According to optB88-vdW, NbPO$_5$ (niobium oxyphosphate) [Cc] (constrained to the NbSbO$_5$ lattice) has a computed energy band gap of 2.53 eV. According to PET-OMat-S (machine-learned potential), Co$_2$Pt$_2$SiGe [P3m1] has a V/N of 14.0 A^3/atom. According to CHGNet 0.3.0+D3(BJ) (machine-learned potential), hexagonal potassium bismuthide [P6$_3$/mmc] (constrained to the K$_3$Sb lattice) (remark: without LO-TO splitting) has a highest Γ-point phonon frequency of 122 cm^-1. According to DFT-LDA, Ni4Cu3Sn7 [P3m1] has an electronic DOS in a window of about ±0.4 eV centered on the Fermi energy of 0.743 states/eV per atom, a spin polarization ratio near the Fermi energy of -4.68 % and a highest spin magnetic moment among all atomic sites of 0.100 μB. According to r2SCAN meta-GGA, Pb2ZrSnO6 [Pmm2] (remark: doubtful: it includes the strain energy of another functional's geometry) has an enthalpy of formation of -2.21 eV per atom. At the SevenNet-l3i5 (machine-learned potential) level, YGe$_2$NbO$_8$ [I-4] shows a V/N of 11.0 A^3/atom. At the DFT (PBE) level, HfSnO$_4$ [Cmmm] (ε$_{biax}$ = +1.6% in the (100) plane) shows a V/N of 13.0 A^3/atom. According to PET-OMAD-S (machine-learned potential), beta-pyrochlore CsOs$_2$O$_6$ (ε$_{biax}$ = -1.5% in the (001) plane) has a strain energy of 5.280 meV/atom and a mean biaxial stress (tension positive) of -3.962 GPa.